DFT results

Compound & Functional & Remark & net atomic charge of Sb from Bader analysis, charge state -1 [e] & Nearest-neighbour H–N distance in charge state -1 [Å] & net atomic charge of H from Bader analysis, charge state -1 [e] \\
\hline
antimony substituting for boron next to an adsorbed hydrogen atom in suspended monolayer h-BN & HSE06 & such sites, shapes and spins missed their lab check & 0.48 & 1.01 & 0.43 \\